Compound & Symmetry & System & Theory & Remark & Result \\
\hline
Li$_6$InSn$_8$Br$_{24}$ & No. 5 & - & HSEsol & - & average volume per atom 31.7 A^3/atom \\
MgPtSi & P-62m & - & DFT (r2SCAN) & - & calculated density 8.71 g/cc; energy relative to the most stable decomposition products 102 meV atom⁻¹; energy of cohesion 4.69 eV per atom; Fermi-level density of states 0.31 per eV per atom \\
NbReO$_6$ & No. 2 & - & hybrid DFT (HSE06) & - & calculated energy gap 1.94 eV \\
(10$\bar{1}$)-oriented Bi$_3$Se$_3$S surface & No. 11 & - & DFT (r2SCAN) & - & r²SCAN adsorption energy E$_{ads}$ of molecularly adsorbed CO$_2$ -0.18 eV \\
B20 CoSi & - & Sn as a dilute alloying solute & DFT (r2SCAN) & - & E$_{sol}$(Sn_Si) 1.77 eV; solution energy of Sn on the Si site at saturation 1.77 eV; volume change per Sn atom substituting for Si 9.7 Å^3 \\
RbMg$_2$AsI$_2$ & No. 115 & - & hybrid DFT (HSE06) & - & calculated smallest valence-to-conduction band separation at the same k-point 2.71 eV \\
(12$\bar{1}$)-oriented ScInAl$_2$O$_6$ surface & No. 11 & - & DFT (r2SCAN) & - & surface energy 1.54 J m-2 \\
Sn4TeBr6 & R3 & - & r2SCAN+rVV10 & - & average volume per atom 35.0 A^3/atom \\
K2CdOsO6 & Fm-3m & neutral O vacancy, O-rich & DFT (r2SCAN) & - & E$_f$ 1.68 eV \\
Sc$_4$Ge$_3$Se & No. 63 & - & DFT (r2SCAN) & - & formation energy -1.14 eV per atom \\
(10$\bar{2}$)-oriented ordered LiSrSb$_{0.75}$As$_{0.25}$ surface & No. 6 & - & r2SCAN+rVV10 & may be polar & surface energy 0.80 J m-2 \\
BiInF$_8$ & No. 87 & - & HSE06+D3 & - & calculated smallest valence-to-conduction band separation at the same k-point 3.67 eV; calculated density 3.43 g/cc \\
alpha-PbO2-type GeO$_2$ & No. 60 & - & G0W0 from r2SCAN (with r2SCAN's spin-orbit coupling added) & - & calculated lowest direct energy gap at the G0W0 level including spin–orbit interaction 4.72 eV; calculated direct QP gap minus fundamental QP gap (G_0W_0, SOC included) 0.00 eV \\
CaI$_2$ & No. 164 & - & r2SCAN+rVV10 & - & average volume per atom 40.2 A^3/atom \\
Mn9Al & P4/mmm & - & DFT (r2SCAN) & the magnetic order is undecided & largest local moment 3.86 μB; saturation magnetisation μ_0M_s 0.29 T; magnitude of the spin polarisation of the Fermi-level density of states 16 % \\
Sr$_3$Sn$_2$Se$_5$ & No. 12 & - & r2SCAN+rVV10 & - & calculated density 5.08 g/cc; energy relative to the most stable decomposition products 47 meV atom⁻¹; energy of cohesion 4.20 eV per atom \\